Calculated properties

* Ge-site-doped SiGe (F-43m) with 8.7×10²⁰ N atoms per cm³ (3.7% of that sublattice), ordered alloy, periodic array of neutral dopants, at the undoped r2SCAN lattice, site symmetry 3m, no spin-orbit coupling: HSE06 on r²SCAN geometries (remark: not checked against measurements; another form is close in energy, and other methods may prefer it) EV(doped) − EV(undoped) with the host cores aligned -0.049 eV, remaining spectral weight at the top of the valence band 85 %, projection of the VBM state onto N 1.6 %, VBM spin splitting (minority − majority) -0.008 eV, doping-induced conduction band edge shift (aligned at the host cores) -0.066 eV, Bloch spectral weight of the CB edge 56 %
* Si-site-doped SiGe (F-43m) with 7.3×10²⁰ Sn atoms per cm³ (3.12% of that sublattice), ordered alloy, periodic array of neutral dopants, at the undoped r2SCAN lattice, no spin-orbit coupling: LAK on r²SCAN geometries (remark: not checked against measurements) EV(doped) − EV(undoped) with the host cores aligned 0.041 eV, remaining spectral weight at the top of the valence band 98 %, projection of the VBM state onto Sn 3.8 %, doping-induced conduction band edge shift (aligned at the host cores) -0.001 eV, Bloch spectral weight of the CB edge 97 %, fraction of the conduction band edge state on tin 1.6 %
* Ca-doped ZnO (P63mc, 6.25% of Zn sites substituted, 2.6×10²¹ cm⁻³), periodic array of neutral dopants, at the undoped r2SCAN lattice, no spin-orbit coupling: TASK on r²SCAN geometries (remark: not checked against measurements) EV(doped) − EV(undoped) with the host cores aligned -0.001 eV, remaining spectral weight at the top of the valence band 89 %, projection of the VBM state onto Ca 0.4 %, doping-induced conduction band edge shift (aligned at the host cores) 0.176 eV, Bloch spectral weight of the CB edge 92 %, fraction of the conduction band edge state on calcium 0.8 %
* P-site-doped InP (F-43m) with 6.1×10²⁰ S atoms per cm³ (3.12% of that sublattice), periodic array of neutral dopants, at the undoped r2SCAN+rVV10 lattice, no spin-orbit coupling: LAK on r²SCAN geometries (remark: not checked against measurements) EV(doped) − EV(undoped) with the host cores aligned -0.063 eV, remaining spectral weight at the top of the valence band 98 %, projection of the VBM state onto S 1.1 %, doping-induced conduction band edge shift (aligned at the host cores) -0.127 eV, Bloch spectral weight of the CB edge 94 %, fraction of the conduction band edge state on sulfur 2.5 %
* In-site-doped InAs (F-43m) with 5.6×10²⁰ B atoms per cm³ (3.12% of that sublattice), periodic array of neutral dopants, at the undoped r2SCAN+rVV10 lattice, no spin-orbit coupling: HSE06 on r²SCAN geometries (remark: not checked against measurements) EV(doped) − EV(undoped) with the host cores aligned -0.002 eV, remaining spectral weight at the top of the valence band 96 %, projection of the VBM state onto B 0.3 %, doping-induced conduction band edge shift (aligned at the host cores) -0.118 eV, Bloch spectral weight of the CB edge 95 %, fraction of the conduction band edge state on boron 2.2 %
* InGaZnO4 (R3m) doped with tin to 4.9×10²⁰ atoms/cm³ (4% of the gallium sites), crystal with Ga and Zn in separate layers, periodic array of neutral dopants, at the undoped r2SCAN lattice, no spin-orbit coupling: r²SCAN (remark: not checked against measurements) EV(doped) − EV(undoped) with the host cores aligned -0.012 eV, remaining spectral weight at the top of the valence band 97 %, projection of the VBM state onto Sn 0.0 %, doping-induced conduction band edge shift (aligned at the host cores) -0.080 eV, Bloch spectral weight of the CB edge 98 %, fraction of the conduction band edge state on tin 2.3 %
* heavily In-doped Si3Ge (P-4m2) with 2.08% substitution on the Ge sublattice (2.5×10²⁰ cm⁻³), ordered alloy, periodic array of neutral dopants, at the undoped r2SCAN lattice, no spin-orbit coupling: LAK on r²SCAN geometries (remark: not checked against measurements) EV(doped) − EV(undoped) with the host cores aligned 0.113 eV, remaining spectral weight at the top of the valence band 76 %, projection of the VBM state onto In 6.3 %, doping-induced conduction band edge shift (aligned at the host cores) 0.023 eV, Bloch spectral weight of the CB edge 99 %, fraction of the conduction band edge state on indium 0.8 %
* Si-site-doped SiGe (F-43m) with 2.2×10²⁰ Sb atoms per cm³ (0.926% of that sublattice), ordered alloy, periodic array of neutral dopants, at the undoped r2SCAN lattice, no spin-orbit coupling: r²SCAN (remark: not checked against measurements) EV(doped) − EV(undoped) with the host cores aligned -0.013 eV, remaining spectral weight at the top of the valence band 100 %, projection of the VBM state onto Sb 0.7 %, doping-induced conduction band edge shift (aligned at the host cores) -0.021 eV, Bloch spectral weight of the CB edge 99 %, fraction of the conduction band edge state on antimony 1.7 %
* Cl-substituted 2H-WS2 (P63/mmc, 1.56% of S replaced, N_Cl = 5.7×10²⁰ cm⁻³), bulk layered crystal, periodic array of neutral dopants, at the undoped r2SCAN+rVV10 lattice, no spin-orbit coupling: TASK on r²SCAN+rVV10 geometries (remark: not checked against measurements; its carriers are neither clearly free nor bound) EV(doped) − EV(undoped) with the host cores aligned -0.024 eV, remaining spectral weight at the top of the valence band 99 %, projection of the VBM state onto Cl 0.2 %, VBM spin splitting (minority − majority) 0.023 eV
* Si (Fd-3m) with As on 0.781% of the Si sites (3.9×10²⁰ cm⁻³), periodic array of neutral dopants, at the undoped r2SCAN lattice, no spin-orbit coupling: r²SCAN (remark: not checked against measurements) EV(doped) − EV(undoped) with the host cores aligned -0.025 eV, remaining spectral weight at the top of the valence band 99 %, projection of the VBM state onto As 0.6 %, doping-induced conduction band edge shift (aligned at the host cores) -0.039 eV, Bloch spectral weight of the CB edge 96 %, fraction of the conduction band edge state on arsenic 2.7 %
* Al-doped InGaZnO4 (R3m, 25% of Ga sites substituted, 3.1×10²¹ cm⁻³), crystal with Ga and Zn in separate layers, periodic array of neutral dopants, at the undoped r2SCAN lattice, no spin-orbit coupling: LAK on r²SCAN geometries (remark: not checked against measurements) EV(doped) − EV(undoped) with the host cores aligned -0.011 eV, remaining spectral weight at the top of the valence band 99 %, projection of the VBM state onto Al 0.1 %, doping-induced conduction band edge shift (aligned at the host cores) 0.121 eV, Bloch spectral weight of the CB edge 99 %, fraction of the conduction band edge state on aluminum 2.4 %
* Nb-doped ZnO (P63mc, 6.25% of Zn sites substituted, 2.6×10²¹ cm⁻³), periodic array of neutral dopants, at the undoped r2SCAN lattice, no spin-orbit coupling: LAK on r²SCAN geometries (remark: not checked against measurements) EV(doped) − EV(undoped) with the host cores aligned -0.009 eV, remaining spectral weight at the top of the valence band 72 %, projection of the VBM state onto Nb 0.1 %, VBM spin splitting (minority − majority) 0.008 eV, doping-induced conduction band edge shift (aligned at the host cores) -0.002 eV, Bloch spectral weight of the CB edge 94 %
* InGaZnO4 (R3m) with Ge on 6.25% of the Ga sites (7.7×10²⁰ cm⁻³), crystal with Ga and Zn in separate layers, periodic array of neutral dopants, at the undoped r2SCAN lattice, no spin-orbit coupling: r²SCAN (remark: not checked against measurements) EV(doped) − EV(undoped) with the host cores aligned -0.030 eV, remaining spectral weight at the top of the valence band 97 %, projection of the VBM state onto Ge 0.0 %, doping-induced conduction band edge shift (aligned at the host cores) -0.085 eV, Bloch spectral weight of the CB edge 99 %, fraction of the conduction band edge state on germanium 2.0 %
* P42/mnm SnO2 containing 5.7×10²⁰ W atoms/cm³ in place of 2.08% of the Sn atoms, periodic array of neutral dopants, at the undoped r2SCAN lattice, no spin-orbit coupling: TASK on r²SCAN geometries (remark: not checked against measurements; dopant states pin the Fermi level, so the carrier count is an estimate) EV(doped) − EV(undoped) with the host cores aligned -0.023 eV, remaining spectral weight at the top of the valence band 98 %, projection of the VBM state onto W 0.0 %, VBM spin splitting (minority − majority) -0.002 eV, doping-induced conduction band edge shift (aligned at the host cores) 0.028 eV, Bloch spectral weight of the CB edge 98 %
* In2O3 (Ia-3) with Sc on 6.25% of the In sites (1.9×10²¹ cm⁻³), periodic array of neutral dopants, site beside 6 O, at the undoped r2SCAN lattice, site symmetry 2, no spin-orbit coupling: TASK on r²SCAN geometries (remark: not checked against measurements; another form is close in energy, and other methods may prefer it) EV(doped) − EV(undoped) with the host cores aligned -0.001 eV, remaining spectral weight at the top of the valence band 92 %, projection of the VBM state onto Sc 0.2 %, doping-induced conduction band edge shift (aligned at the host cores) 0.196 eV, Bloch spectral weight of the CB edge 96 %, fraction of the conduction band edge state on scandium 1.0 %
* Mg-doped ZnO (P63mc, 6.25% of Zn sites substituted, 2.6×10²¹ cm⁻³), periodic array of neutral dopants, at the undoped r2SCAN lattice, no spin-orbit coupling: LAK on r²SCAN geometries (remark: not checked against measurements) EV(doped) − EV(undoped) with the host cores aligned -0.054 eV, remaining spectral weight at the top of the valence band 93 %, projection of the VBM state onto Mg 0.1 %, doping-induced conduction band edge shift (aligned at the host cores) 0.080 eV, Bloch spectral weight of the CB edge 99 %, fraction of the conduction band edge state on magnesium 1.3 %